DFT results

compound  symmetry  system  method  remark  ionization potential [eV]
(001) AgBS2 surface  C2/c, monoclinic  9.2 Å thick film  DFT-LDA  -  6.0
(10-10) LiAuH2 surface  R-3m, rhombohedral  9.1 Å thick film  GGA-PBEsol  -  4.1
(100) BeGeN2 surface  Pna2_1, orthorhombic  12.9 Å thick film  r²SCAN+rVV10  doubtful: the cell isn't fully relaxed  5.7
(100) ordered Ga0.75Al0.25P0.75As0.25 surface  Pmm2, orthorhombic  9.7 Å thick film  DFT-LDA  -  5.5